DFT results

- amorphous Ge0.48Se0.27Te0.25: r²SCAN+rVV10 (remark: a learned potential made the glass) harmonic heat capacity at 100 K 0.212 J/g·K, harmonic heat capacity at 150 K 0.245 J/g·K, harmonic heat capacity at 200 K 0.260 J/g·K, harmonic heat capacity at 250 K 0.268 J/g·K, harmonic heat capacity at 300 K 0.272 J/g·K, harmonic heat capacity at 400 K 0.277 J/g·K
- amorphous Fe0.83B0.1Si0.07: DFT-r2SCAN (remark: a learned potential made the glass) harmonic heat capacity at 100 K 0.236 J/g·K, harmonic heat capacity at 150 K 0.334 J/g·K, harmonic heat capacity at 200 K 0.391 J/g·K, harmonic heat capacity at 250 K 0.424 J/g·K, harmonic heat capacity at 300 K 0.445 J/g·K, harmonic heat capacity at 400 K 0.469 J/g·K
- amorphous silicon-boron-nitrogen-hydrogen (22 at.% Si, 27 at.% B, 27 at.% N and 24 at.% H, 2.616 g/cm3): r²SCAN+rVV10 (remark: a learned potential made the glass; the glass is under strong stress) harmonic heat capacity at 100 K 0.190 J/g·K, harmonic heat capacity at 150 K 0.363 J/g·K, harmonic heat capacity at 200 K 0.537 J/g·K, harmonic heat capacity at 250 K 0.702 J/g·K, harmonic heat capacity at 300 K 0.850 J/g·K, harmonic heat capacity at 400 K 1.09 J/g·K
- amorphous Ti0.81Hf0.11Bi0.08O1.96: r²SCAN+rVV10 (remark: a learned potential made the glass) harmonic heat capacity at 100 K 0.192 J/g·K, harmonic heat capacity at 150 K 0.305 J/g·K, harmonic heat capacity at 200 K 0.395 J/g·K, harmonic heat capacity at 250 K 0.463 J/g·K, harmonic heat capacity at 300 K 0.513 J/g·K, harmonic heat capacity at 400 K 0.577 J/g·K
- amorphous Zr-N (20 at.% N, balance Zr): DFT-r2SCAN (remark: a learned potential made the glass) harmonic heat capacity at 500 K 0.316 J/g·K, harmonic heat capacity at 600 K 0.320 J/g·K
- amorphous Ge30S40Se30: r²SCAN+rVV10 (remark: a learned potential made the glass) harmonic heat capacity at 100 K 0.242 J/g·K, harmonic heat capacity at 150 K 0.308 J/g·K, harmonic heat capacity at 200 K 0.348 J/g·K, harmonic heat capacity at 250 K 0.372 J/g·K, harmonic heat capacity at 300 K 0.387 J/g·K, harmonic heat capacity at 400 K 0.404 J/g·K
- amorphous hafnium lutetium oxynitride (Hf0.84Lu0.16O0.768N0.768): r²SCAN+rVV10 (remark: a learned potential made the glass) harmonic heat capacity at 100 K 0.109 J/g·K, harmonic heat capacity at 150 K 0.156 J/g·K, harmonic heat capacity at 200 K 0.192 J/g·K, harmonic heat capacity at 250 K 0.220 J/g·K, harmonic heat capacity at 300 K 0.241 J/g·K, harmonic heat capacity at 400 K 0.267 J/g·K
- amorphous Zr0.32Ta0.27Al0.26Hf0.15O2: r²SCAN+rVV10 (remark: a learned potential made the glass) harmonic heat capacity at 100 K 0.145 J/g·K, harmonic heat capacity at 150 K 0.225 J/g·K, harmonic heat capacity at 200 K 0.290 J/g·K, harmonic heat capacity at 250 K 0.340 J/g·K, harmonic heat capacity at 300 K 0.378 J/g·K, harmonic heat capacity at 400 K 0.427 J/g·K
- amorphous lanthanum hafnium oxynitride (La0.62Hf0.38O0.935N0.503): r²SCAN+rVV10 (remark: a learned potential made the glass) harmonic heat capacity at 100 K 0.142 J/g·K, harmonic heat capacity at 150 K 0.198 J/g·K, harmonic heat capacity at 200 K 0.237 J/g·K, harmonic heat capacity at 250 K 0.264 J/g·K, harmonic heat capacity at 300 K 0.283 J/g·K, harmonic heat capacity at 400 K 0.306 J/g·K
- amorphous silicon aluminum oxynitride (Si0.75Al0.25O0.768N0.738): r²SCAN+rVV10 (remark: a learned potential made the glass) harmonic heat capacity at 100 K 0.201 J/g·K, harmonic heat capacity at 150 K 0.357 J/g·K, harmonic heat capacity at 200 K 0.498 J/g·K, harmonic heat capacity at 250 K 0.619 J/g·K, harmonic heat capacity at 300 K 0.720 J/g·K, harmonic heat capacity at 400 K 0.872 J/g·K
- amorphous Se0.92As0.08: r²SCAN+rVV10 (remark: a learned potential made the glass) harmonic heat capacity at 500 K 0.312 J/g·K, harmonic heat capacity at 600 K 0.313 J/g·K
- amorphous Si0.89Al0.11O1.94: r²SCAN+rVV10 (remark: a learned potential made the glass) harmonic heat capacity at 100 K 0.258 J/g·K, harmonic heat capacity at 150 K 0.410 J/g·K, harmonic heat capacity at 200 K 0.538 J/g·K, harmonic heat capacity at 250 K 0.646 J/g·K, harmonic heat capacity at 300 K 0.737 J/g·K, harmonic heat capacity at 400 K 0.877 J/g·K
- amorphous Ge27Se73: r²SCAN+rVV10 (remark: a learned potential made the glass) harmonic heat capacity at 100 K 0.215 J/g·K, harmonic heat capacity at 150 K 0.260 J/g·K, harmonic heat capacity at 200 K 0.284 J/g·K, harmonic heat capacity at 250 K 0.296 J/g·K, harmonic heat capacity at 300 K 0.304 J/g·K, harmonic heat capacity at 400 K 0.312 J/g·K
- amorphous Ge29Sb20Se51: r²SCAN+rVV10 (remark: a learned potential made the glass) harmonic heat capacity at 500 K 0.286 J/g·K, harmonic heat capacity at 600 K 0.288 J/g·K
- amorphous Fe75B25: DFT-r2SCAN (remark: a learned potential made the glass) harmonic heat capacity at 500 K 0.521 J/g·K, harmonic heat capacity at 600 K 0.531 J/g·K
- amorphous C89Si11 at 3.146 g/cm³: r²SCAN+rVV10 (remark: a learned potential made the glass) harmonic heat capacity at 100 K 0.0881 J/g·K, harmonic heat capacity at 150 K 0.214 J/g·K, harmonic heat capacity at 200 K 0.366 J/g·K, harmonic heat capacity at 250 K 0.527 J/g·K, harmonic heat capacity at 300 K 0.683 J/g·K, harmonic heat capacity at 400 K 0.952 J/g·K
- amorphous Hf0.39La0.26Al0.24Ta0.11O1.81: r²SCAN+rVV10 (remark: a learned potential made the glass) harmonic heat capacity at 500 K 0.386 J/g·K, harmonic heat capacity at 600 K 0.400 J/g·K
- amorphous Ti0.85La0.1Zr0.05O1.95: r²SCAN+rVV10 (remark: a learned potential made the glass) harmonic heat capacity at 500 K 0.720 J/g·K, harmonic heat capacity at 600 K 0.747 J/g·K
- amorphous Al0.55Hf0.45O1.72: r²SCAN+rVV10 (remark: a learned potential made the glass) harmonic heat capacity at 100 K 0.138 J/g·K, harmonic heat capacity at 150 K 0.220 J/g·K, harmonic heat capacity at 200 K 0.290 J/g·K, harmonic heat capacity at 250 K 0.345 J/g·K, harmonic heat capacity at 300 K 0.387 J/g·K, harmonic heat capacity at 400 K 0.444 J/g·K
- amorphous C53H19Si19O9 at 2.348 g/cm³: r²SCAN+rVV10 (remark: a learned potential made the glass) harmonic heat capacity at 100 K 0.203 J/g·K, harmonic heat capacity at 150 K 0.368 J/g·K, harmonic heat capacity at 200 K 0.527 J/g·K, harmonic heat capacity at 250 K 0.677 J/g·K, harmonic heat capacity at 300 K 0.812 J/g·K, harmonic heat capacity at 400 K 1.04 J/g·K
- amorphous Ta0.76Ni0.12Si0.12: DFT-r2SCAN (remark: a learned potential made the glass) harmonic heat capacity at 100 K 0.114 J/g·K, harmonic heat capacity at 150 K 0.138 J/g·K, harmonic heat capacity at 200 K 0.149 J/g·K, harmonic heat capacity at 250 K 0.155 J/g·K, harmonic heat capacity at 300 K 0.159 J/g·K, harmonic heat capacity at 400 K 0.163 J/g·K
- amorphous Ga38In34Zn28 oxide: r²SCAN+rVV10 (remark: a learned potential made the glass) harmonic heat capacity at 100 K 0.198 J/g·K, harmonic heat capacity at 150 K 0.283 J/g·K, harmonic heat capacity at 200 K 0.349 J/g·K, harmonic heat capacity at 250 K 0.397 J/g·K, harmonic heat capacity at 300 K 0.433 J/g·K, harmonic heat capacity at 400 K 0.478 J/g·K
- amorphous C-N-Si (28 at.% N and 23 at.% Si, balance C, 2.348 g/cm3): r²SCAN+rVV10 (remark: a learned potential made the glass; the alloy has partly unmixed) harmonic heat capacity at 500 K 1.10 J/g·K, harmonic heat capacity at 600 K 1.19 J/g·K
- amorphous Ta0.59Nb0.23Al0.18: DFT-r2SCAN (remark: a learned potential made the glass; some cells are partly ordered) harmonic heat capacity at 500 K 0.183 J/g·K, harmonic heat capacity at 600 K 0.185 J/g·K